When a neutral Cu interstitial in K4RhO5 (I4) (30-atom cell) is calculated with r2SCAN meta-GGA, the total spin moment per cell is 8 Bohr magnetons and the maximum site-projected spin moment is 1.243 Bohr magnetons.
We ran r2SCAN meta-GGA on a neutral Ga antisite on the P site (site 2 of 7) in orthorhombic InGa2Al4P7 (Imm2) (28-atom cell) (remark: doubtful: the moment doesn't fit the electron count, so bands are partly filled on this k-mesh) and found that its total spin moment per cell is 1 Bohr magnetons and its maximum site-projected spin moment is 0.191 Bohr magnetons.
We ran r2SCAN meta-GGA on a neutral H vacancy (site 2 of 2) in rhombohedral Na5H4F (R-3m) (40-atom cell) and found that its total spin moment per cell is 1 Bohr magnetons and its maximum site-projected spin moment is 0.021 Bohr magnetons.
We ran WC on a neutral Ca self-interstitial in rhombohedral CaIn2TiO6 (R3) (40-atom cell) (remark: doubtful: the moment doesn't fit the electron count, so bands are partly filled on this k-mesh) and found that its total spin moment per cell is 1.527 Bohr magnetons and its maximum site-projected spin moment is 0.675 Bohr magnetons.
When a neutral Ga interstitial in GaBP2 (Pmc21) (32-atom cell) is calculated with MS1, the total spin moment per cell is 1 Bohr magnetons and the maximum site-projected spin moment is 0.204 Bohr magnetons.
When a neutral Br vacancy (site 1 of 3) in rhombohedral PbGe2Br6 (R-3m) (36-atom cell) is calculated with rVV10 (remark: doubtful: the moment doesn't fit the electron count, so bands are partly filled on this k-mesh), the total spin moment per cell is 0.778 Bohr magnetons and the maximum site-projected spin moment is 0.104 Bohr magnetons.
When Cr replacing Mg in NiAs-type MgTe (P63/mmc) (1 in 24) is calculated with r2SCAN meta-GGA, the total spin moment per cell is 4 Bohr magnetons and the maximum site-projected spin moment is 3.937 Bohr magnetons.
We ran r2SCAN meta-GGA on a neutral H self-interstitial in cubic Rb2PdH6 (Fm-3m) (36-atom cell) and found that its total spin moment per cell is 1 Bohr magnetons and its maximum site-projected spin moment is 0.199 Bohr magnetons.
When S replacing O (2-fold site) in monoclinic Sc2V2O7 (C2/m) (14.3% S) is calculated with r2SCAN meta-GGA, the total spin moment per cell is 2 Bohr magnetons and the maximum site-projected spin moment is 0.835 Bohr magnetons.
We ran DFT-LDA on Ir replacing W in tetragonal WO3 (P4/nmm) (1 in 8) (remark: doubtful: the moment doesn't fit the electron count, so bands are partly filled on this k-mesh) and found that its total spin moment per cell is 1.444 Bohr magnetons and its maximum site-projected spin moment is 0.524 Bohr magnetons.
We ran vdW-DF-cx on a neutral Ga vacancy (next to 2 P and 2 Sb) in InGa2P2Sb (Cm) (36-atom cell) (remark: doubtful) and found that its total spin moment per cell is 0.140 Bohr magnetons and its maximum site-projected spin moment is 0.052 Bohr magnetons.
We ran HLE17 on Cr replacing In in chalcopyrite AgInS2 (1 in 10) and found that its total spin moment per cell is 3.002 Bohr magnetons and its maximum site-projected spin moment is 3.461 Bohr magnetons.
We ran rVV10 on a neutral N antisite on the Ag site in triclinic AgCN4H4 (P-1) (40-atom cell) and found that its total spin moment per cell is 2 Bohr magnetons.
When a neutral Ga-on-P antisite (next to 4 Ga) in InGa2Al3P6 (P3m1) (48-atom cell) is calculated with DFT-LDA (remark: doubtful), the total spin moment per cell is 0.016 Bohr magnetons.
We ran DFT (PBEsol) on As substituting for Po in Ba2CdPoO6 (Fm-3m) (1 in 4) and found that its total spin moment per cell is 1.074 Bohr magnetons and its maximum site-projected spin moment is 0.155 Bohr magnetons.
We ran DFT (PBEsol) on Fe replacing In (site 3 of 6) in monoclinic In3PAs2 (Pm) (8.33% Fe) and found that its total spin moment per cell is 2.972 Bohr magnetons and its maximum site-projected spin moment is 2.427 Bohr magnetons.
We ran DFT (PBEsol) on Ag replacing Cu (site 5 of 5) in triclinic Sc5Cu5O13 (P1) (1 in 10) and found that its total spin moment per cell is 0.000 Bohr magnetons and its maximum site-projected spin moment is 0.325 Bohr magnetons.
We ran rSCAN on a neutral Sn vacancy (site 2 of 3) in hexagonal ordered Sn0.5Ge0.5 (P-6m2) (36-atom cell) (remark: doubtful: the moment doesn't fit the electron count, so bands are partly filled on this k-mesh) and found that its total spin moment per cell is 0.743 Bohr magnetons and its maximum site-projected spin moment is 0.141 Bohr magnetons.
We ran DD-r2SCANH on In replacing C (site 3 of 3) in hexagonal Ag2CO3 (P-6) (1 in 6) and found that its total spin moment per cell is 1 Bohr magnetons and its maximum site-projected spin moment is 0.082 Bohr magnetons.
When Cr substituting for Co in Sr2CoTeO6 (P21/c) (1 in 4) is calculated with r2SCAN meta-GGA, the total spin moment per cell is 11.07 Bohr magnetons and the maximum site-projected spin moment is 2.542 Bohr magnetons.
We ran B1WC on Cr replacing vanadium (next to 3 S and 3 Se) in triclinic V2Pt2S3Se5 (P1) (1 in 4) and found that its total spin moment per cell is 5 Bohr magnetons and its maximum site-projected spin moment is 2.947 Bohr magnetons.
When Se replacing B in hexagonal Mg3BN3 (12.5% Se) is calculated with vdW-DF2, the total spin moment per cell is 1 Bohr magnetons and the maximum site-projected spin moment is 0.226 Bohr magnetons.
We ran mBEEF on a neutral Ti antisite on the Nb site (6-fold site) in monoclinic ZnTiNb2O8 (P2) (24-atom cell) and found that its total spin moment per cell is 1 Bohr magnetons and its maximum site-projected spin moment is 0.422 Bohr magnetons.
When Te replacing I in hexagonal TlBr2I (P63/mmc) (1 in 8) is calculated with DFT-LDA, the total spin moment per cell is 1 Bohr magnetons and the maximum site-projected spin moment is 0.458 Bohr magnetons.